Computed values

Q: What does HSE06 on r²SCAN+rVV10 geometries give for a polar o-phase (Pca21) ZrO2 (001) film with 6 layers of metal ions and vacuum on both sides (polar axis along c, under -1.5% biaxial strain, 1 OH⁻ adsorbed on the positive surface and 1 H⁺ on the negative surface per 26 Å² cell) (remark: not checked against measurements; sensitive to the arrangement of H)?
A: The vacuum level at the polarization's positive face minus that at its negative face is -0.42 eV.

Task: estimate the LDA on r²SCAN+rVV10 geometries result for a polar o-phase (Pca21) HfO2 (111) film with 5 layers of metal ions and vacuum on both sides (polar axis: c, adsorbed H2O: 2 per face, cell area: 45 Å²) (remark: not checked against measurements; sensitive to the arrangement of H).
Answer: vacuum level at the polarization's positive face minus that at its negative face -1.46 eV

Q: What does HSE06 on r²SCAN+rVV10 geometries give for a polar o-phase (Pca21) Hf0.5Zr0.5O2 (001) film with 6 layers of metal ions and vacuum on both sides (c-axis polarization, plane-by-plane Hf/Zr alternation, 1 extra F⁻ on the + surface and as many extra H⁺ on the − surface per 26 Å² cell) (remark: not checked against measurements; sensitive to the arrangement of H)?
A: The vacuum level at the polarization's positive face minus that at its negative face is 0.05 eV.